formula	system	theory	remark	quadrupole coupling constant C_Q of ¹¹⁵In [MHz]
amorphous InGaZnO₄ quenched at 270 K/ps	In atom (bonded to 5 O at 2.03 to 2.29 Å), no defects, quench #3	r2SCAN with semicore states	such values missed their lab check, which had only other elements; a learned potential made the glass	-236